Calculated properties

Compound	Symmetry	System	Functional	ΔE_f [eV/atom]	observed
Cs3CrF5	P4/mmm, tetragonal	-	r2SCAN+U	-2.87	-
La2MgMnO6	R-3, rhombohedral	-	r2SCAN+U	-3.20	-
TiTa4W3	Im-3m, cubic	ISPIN = 1	r2SCAN	-0.05	-
ZnS	I-43d, cubic	-	r2SCAN	-0.81	ZnS (phase not stated): formation enthalpy = -206 kJ/mol (298 K)
Mn3Fe2B2	Amm2, orthorhombic	-	r2SCAN	-0.20	-
Bi2Cu3S5	R-3m, rhombohedral	-	r2SCAN	-0.31	-
SrCr2UO6	Pmn21, orthorhombic	-	r2SCAN	-2.95	-
LiNiAl	Fdd2	-	r2SCAN	-0.25	-